Calculated properties

Within r²SCAN+D4, GaSiSe [R-3m] is found to have a magnetic moment of 0.00 μB/atom. cubic Co4 Hf1 Mg1 [F-43m] was studied in r²SCAN, where its magnetic moment equals 0.90 μB/atom. Sr(N3)Cl [P21/m] was studied in r²SCAN, where its magnetic moment equals 0.00 μB/atom. Within r²SCANh, ZnSnSbAs [Cc] is found to have a magnetic moment of 0.00 μB/atom. Within r²SCAN, copper aluminate spinel (remark: the magnetic order is undecided) is found to have a magnetic moment of 0.00 μB/atom. Within r²SCAN, orthorhombic Cs2 Ge1 Sb4 Zn3 [Ibam] is found to have a magnetic moment of 0.00 μB/atom. Within GGA-PBEsol, orthorhombic Al1 C2 Nb4 [Cmcm] is found to have a magnetic moment of 0.00 μB/atom. Within r²SCAN+rVV10, rock-salt cesium iodide is found to have a magnetic moment of 0.00 μB/atom.